DFT results

r2SCAN+rVV10 gives Co(CO)3(NO) adsorbed on a full inhibitor layer of (dimethylamino)trimethylsilane (bound by SiMe3(NMe2) + H* → SiC3H9* + C2H7N; 2.8 per nm²) on amorphous SiO2 with 4.1 OH/nm² (1.45 nm² cell) (remark: one patch of a glass that a learned potential made; the slab has a lower form) a closest approach of the molecule's O to any surface Si atom of 3.44 Å, a vertical position of the precursor's Co atom relative to the topmost non-hydrogen atom of the unperturbed layer, positive above of 0.5 Å and a net charge of the adsorbed molecule by Bader charge analysis of -0.02 e.
r2SCAN+rVV10 gives MoO2Cl2 adsorbed on a full inhibitor layer of bis(dimethylamino)dimethylsilane (bound by SiMe2(NMe2)2 → SiC4H12N* + C2H6N*; 1.3 per nm²) on clean (001) surface of C54-TiSi2 (1.57 nm² cell) (remark: the slab has a lower form) a closest approach of the molecule's O to any surface Si atom of 1.78 Å, a closest approach of the molecule's O to any surface Ti atom of 1.89 Å, a closest approach of the molecule's Mo to any surface Si atom of 2.34 Å and a vertical position of the precursor's Mo atom relative to the topmost non-hydrogen atom of the unperturbed layer, positive above of -1.6 Å.